Co1 La2 Mg1 Sr1 (P4/mmm) | r²SCAN | bare Drude plasma energy 3.03 eV | smallest principal value of unscreened ħω_p 2.66 eV | lowest volume plasmon energy E_p 10.49 eV | plasmonic figure of merit −ε′/ε″ at 633 nm 0.27 | absorptance averaged over the solar spectrum in the opaque limit 41 % | visible transmittance T_vis at a film thickness of 10 nm 29 %
TiNb3Mo4 (Pmmm) | r²SCAN | bare Drude plasma energy 7.00 eV | smallest principal value of unscreened ħω_p 6.26 eV | lowest volume plasmon energy E_p 11.03 eV | plasmonic figure of merit −ε′/ε″ at 633 nm 0.17 | absorptance averaged over the solar spectrum in the opaque limit 31 % | visible transmittance T_vis at a film thickness of 10 nm 21 %
Ag5Sb3 (Cmmm) | r²SCAN | bare Drude plasma energy 5.74 eV | smallest principal value of unscreened ħω_p 5.00 eV | lowest volume plasmon energy E_p 12.67 eV | plasmonic figure of merit −ε′/ε″ at 633 nm 0.71 | absorptance averaged over the solar spectrum in the opaque limit 30 % | visible transmittance T_vis at a film thickness of 10 nm 23 %
Cu1 Pd3 Zr8 (P4/mmm) | r²SCAN | bare Drude plasma energy 3.80 eV | smallest principal value of unscreened ħω_p 2.96 eV | lowest volume plasmon energy E_p 12.86 eV | plasmonic figure of merit −ε′/ε″ at 633 nm 0.18 | absorptance averaged over the solar spectrum in the opaque limit 38 % | visible transmittance T_vis at a film thickness of 10 nm 18 %
Co1 Ni1 (P-6m2) | r²SCAN | bare Drude plasma energy 7.15 eV | smallest principal value of unscreened ħω_p 6.74 eV | plasmonic figure of merit −ε′/ε″ at 633 nm 0.21 | absorptance averaged over the solar spectrum in the opaque limit 29 % | visible transmittance T_vis at a film thickness of 10 nm 13 % | hyperbolic window width 0.00 eV
Pt2AgIn (P4/mmm) | r²SCAN | bare Drude plasma energy 4.69 eV | smallest principal value of unscreened ħω_p 4.18 eV | lowest volume plasmon energy E_p 20.32 eV | plasmonic figure of merit −ε′/ε″ at 633 nm 0.29 | absorptance averaged over the solar spectrum in the opaque limit 37 % | visible transmittance T_vis at a film thickness of 10 nm 25 %
Ga3 Nb1 Zn3 (R-3m) | r²SCAN | bare Drude plasma energy 5.66 eV | smallest principal value of unscreened ħω_p 4.92 eV | lowest volume plasmon energy E_p 14.31 eV | absorptance averaged over the solar spectrum in the opaque limit 46 % | visible transmittance T_vis at a film thickness of 10 nm 29 % | hyperbolic window width 0.00 eV
Au2 Ca1 Sb1 (Fm-3m) | r²SCAN | bare Drude plasma energy 6.40 eV | lowest volume plasmon energy E_p 12.32 eV | plasmonic figure of merit −ε′/ε″ at 633 nm 0.99 | absorptance averaged over the solar spectrum in the opaque limit 31 % | visible transmittance T_vis at a film thickness of 10 nm 35 % | absorptive part ε_2 of the interband dielectric function averaged from 800 to 2500 nm 29
Al8 Ca1 Pd4 (I4/mmm) | r²SCAN | bare Drude plasma energy 4.61 eV | smallest principal value of unscreened ħω_p 4.08 eV | lowest volume plasmon energy E_p 16.05 eV | plasmonic figure of merit −ε′/ε″ at 633 nm 0.20 | absorptance averaged over the solar spectrum in the opaque limit 39 % | visible transmittance T_vis at a film thickness of 10 nm 27 %
As1 Ni1 Y1 (P-6m2) | r²SCAN | bare Drude plasma energy 3.94 eV | smallest principal value of unscreened ħω_p 3.77 eV | lowest volume plasmon energy E_p 15.62 eV | plasmonic figure of merit −ε′/ε″ at 633 nm 0.19 | absorptance averaged over the solar spectrum in the opaque limit 54 % | visible transmittance T_vis at a film thickness of 10 nm 46 %
Au8 Pd4 Y1 (I4/mmm) | r²SCAN | bare Drude plasma energy 4.65 eV | smallest principal value of unscreened ħω_p 4.15 eV | plasmonic figure of merit −ε′/ε″ at 633 nm 0.29 | absorptance averaged over the solar spectrum in the opaque limit 37 % | visible transmittance T_vis at a film thickness of 10 nm 27 % | hyperbolic window width 0.00 eV
Ni2 Sn3 Y2 (Cmcm) | r²SCAN | bare Drude plasma energy 2.53 eV | smallest principal value of unscreened ħω_p 2.33 eV | lowest volume plasmon energy E_p 14.32 eV | absorptance averaged over the solar spectrum in the opaque limit 48 % | visible transmittance T_vis at a film thickness of 10 nm 27 % | hyperbolic window width 0.00 eV
Al2 Cu4 Zr1 (P21/m) | r²SCAN | bare Drude plasma energy 3.45 eV | smallest principal value of unscreened ħω_p 2.70 eV | lowest volume plasmon energy E_p 15.33 eV | plasmonic figure of merit −ε′/ε″ at 633 nm 0.08 | absorptance averaged over the solar spectrum in the opaque limit 41 % | visible transmittance T_vis at a film thickness of 10 nm 25 %
Ag2 Al1 Cu1 Y4 (R-3m) | r²SCAN | bare Drude plasma energy 3.62 eV | lowest volume plasmon energy E_p 11.88 eV | plasmonic figure of merit −ε′/ε″ at 633 nm 0.09 | absorptance averaged over the solar spectrum in the opaque limit 45 % | visible transmittance T_vis at a film thickness of 10 nm 38 % | hyperbolic window width 0.00 eV
Mg2Rh5ZnB2 (P4/mbm) | r²SCAN | bare Drude plasma energy 4.82 eV | smallest principal value of unscreened ħω_p 3.45 eV | lowest volume plasmon energy E_p 17.15 eV | plasmonic figure of merit −ε′/ε″ at 633 nm 0.07 | absorptance averaged over the solar spectrum in the opaque limit 41 % | visible transmittance T_vis at a film thickness of 10 nm 30 %
NiAs-type CoAs | r²SCAN | bare Drude plasma energy 4.50 eV | lowest volume plasmon energy E_p 8.23 eV | plasmonic figure of merit −ε′/ε″ at 633 nm 0.29 | absorptance averaged over the solar spectrum in the opaque limit 42 % | visible transmittance T_vis at a film thickness of 10 nm 35 % | absorptive part ε_2 of the interband dielectric function averaged from 800 to 2500 nm 39